r2SCAN+rVV10 run on Tl2PbTe2 in R-3m finished: bulk modulus = 27 GPa
HSE06 run on cubic perovskite potassium magnesium hydride finished: calculated least direct gap = 5.85 eV